DFT results

We ran LDA on Cu2AuGaSe4 (I-42m) (-1% biaxial strain in the (100) plane) and found that its calculated band gap is 0.0 eV.

We ran PET-OMat-S (machine-learned potential) on InBi (P4/nmm) (-3.6% biaxial strain in the (100) plane) and found that its energy relative to the unstrained cell is 6.841 meV/atom and its mean in-plane stress, positive in tension is -0.374 GPa.

When Mo3Pt5 (Pmm2) (+3.6% uniaxial strain along [100]) is calculated with PET-OMat-S (machine-learned potential), the energy relative to the unstrained cell is 11.23 meV/atom and the uniaxial stress, positive in tension is 6.943 GPa.

We ran SCAN on AlMoN2 (Pmma) (on the lattice of VMoN2) and found that its density of states within about 0.2 eV of the Fermi level is 0.359 states/eV per atom.

When Fe4InGaN2 (P-6m2) is calculated with r²SCAN (remark: doubtful), the shear modulus (Hill average) is 61.25 GPa, the Young's modulus (Hill average) is 163.5 GPa, the elastic constant C11 is 250.0 GPa, the elastic constant C12 is 133.7 GPa, the elastic constant C13 is 110.8 GPa and the elastic constant C33 is 271.0 GPa.

We ran r²SCAN on MgSn3N4 (Pm-3m) and found that its formation energy is 0.2 eV per atom.

We ran HSE06+D3 on montroydite (HgO) (Pnma) and found that its mean electron effective mass is 1.32 electron masses.

Measurements on unstrained SrRuO3 (orthorhombic perovskite, Pnma) find a saturation moment per atom of 0.28 μB. We ran vdW-DF-C09 on SrRuO3 (Imma) (+2% biaxial strain in the (010) plane) and found that its net magnetic moment is 0.4 μB per atom.